DFT results

A (10-10)-cut slab of Fe3Al (~9 Å thick ({10-10} of the parent hexagonal lattice), outermost Fe replaced by Ru) was studied in MS-B86bl, where its E_vac − EF equals 4.4 eV.

Within r2SCAN+SOC, the (010) face of BaCu2Si (Pmmn) (13.1 Å slab) is found to have an E_vac − EF of 3.0 eV.

Within PBEsol, the (100) face of Pt4Cu3Al (C2/m) (7.9 Å slab) is found to have an E_vac − EF of 5.1 eV.

The (100) surface of Co3PtNi2 (C2/m) (11.4 Å film) was studied in r²SCAN, where its E_vac − EF equals 4.4 eV.

Within r²SCAN, the (001) face of PdAuCu3 (C2/c) (6.5 Å slab) is found to have an E_vac − EF of 5.0 eV.

Within r²SCAN, the (110) face of CoPtNi2Al2 (P4mm) (4.0 Å slab) (remark: doubtful) is found to have an E_vac − EF of 4.8 eV.

Within HISS, the (11-20) face of HfTi2MoN4 (P-3m1) (7.3 Å slab) is found to have an E_vac − EF of 3.4 eV.

A (10-10)-cut slab of La3Pt2NiSn3 (slab thickness of about 13 Å, surface indexed in the ordered cell) was studied in SOGGA, where its E_vac − EF equals 2.8 eV.

The (010) surface of Au3Sb2 (Ibam) (17.0 Å film) was studied in HSE06, where its E_vac − EF equals 4.5 eV.

The (11-20) face of TaNb2C2 (R-3m) (9.4 Å slab) was studied in vdW-DF3-opt1, where its E_vac − EF equals 3.8 eV.

The (100) face of V7Ge (I4/mmm) (6.3 Å slab) was studied in HSE06, where its E_vac − EF equals 4.6 eV.

The (110) face of IrRhZnSi (F-43m) (6.3 Å slab) was studied in r2SCAN+D3(BJ)+SOC, where its E_vac − EF equals 5.0 eV.

The (010) surface of Ti4CN3 (P2/c) (12.0 Å film) was studied in HSE06, where its E_vac − EF equals 2.8 eV.

The (0001) face of Sc4Rh2Ga (R-3m) (7.3 Å slab) was studied in HISS (remark: doubtful), where its E_vac − EF equals 2.8 eV.

A (100) film of VW (about 8 Å thick, with Zr for the outermost V) was studied in r²SCAN, where its E_vac − EF equals 3.8 eV.

Within AM05, the (001) surface of Ca8PtIn2 (C2/m) (20.2 Å film) is found to have an E_vac − EF of 1.9 eV.

The (110) face of TiV2Ir (F-43m) (6.4 Å slab) was studied in r2SCAN+D3(BJ)-ATM+SOC, where its E_vac − EF equals 4.6 eV.

A (100)-cut slab of Hf4Ru3Ir (~11 Å thick ({110} of the parent cubic lattice), outermost Ru replaced by Co) was studied in PBEsol, where its E_vac − EF equals 4.2 eV.

Within r²SCAN, the (11-20) face of YHfN2 (R-3m) (8.2 Å slab) is found to have an E_vac − EF of 2.8 eV.

Within r²SCAN, a (001)-cut slab of Ni4Au2Sn7 (approximately 8 Å thick, indexed in the ordered unit cell, with In on the outermost Sn sites) is found to have an E_vac − EF of 4.6 eV.

Within HSE06, a (001)-cut slab of Au3Ga2Al (thickness ≈ 10 Å, indexed as {001} in the underlying tetragonal cell, Cu substituted for the outermost Au) is found to have an E_vac − EF of 3.9 eV.

A (110) film of CrZn4 (about 13 Å thick ({210} on the underlying cubic axes)) was studied in HSE06, where its E_vac − EF equals 3.9 eV.

The (11-20) surface of Co3CuAl2 (P3m1) (3.9 Å film) was studied in r²SCAN (remark: doubtful), where its E_vac − EF equals 4.4 eV.

Within HSE12s+SOC, the (11-20) surface of SrPtZn (P-6m2) (8.6 Å film) is found to have an E_vac − EF of 3.1 eV.

Within PBEsol, the (10-10) face of Sr6RhGa2 (P-62m) (7.6 Å slab) is found to have an E_vac − EF of 2.6 eV.

The (100) surface of Ba2TaS2Se2 (I4/mmm) (4.8 Å film) was studied in PBEsol, where its E_vac − EF equals 3.0 eV.

Within HSEsol, the (100) face of ZrNiGe (P4/nmm) (13.3 Å slab) is found to have an E_vac − EF of 4.0 eV.

Within BEEF-vdW, a (10-10) film of Ti2Rh3Cu (about 7 Å thick ({211} on the underlying cubic axes)) is found to have an E_vac − EF of 4.3 eV.

The (010) surface of Zr2TiIr2In3 (Amm2) (19.3 Å film) was studied in HISS, where its E_vac − EF equals 3.9 eV.

A (100) film of MgSnP (about 9 Å thick (on the ordered crystal's own axes), with In for the outermost Mg) was studied in PBEsol, where its E_vac − EF equals 4.3 eV.

A (10-10)-cut slab of Mg6La2Ge3 (approximately 7 Å thick, indexed in the ordered unit cell, with Si on the outermost Ge sites) was studied in r²SCAN, where its E_vac − EF equals 3.7 eV.

Within r²SCAN, the (001) face of RuAl2 (I4/mmm) (16.8 Å slab) is found to have an E_vac − EF of 3.0 eV.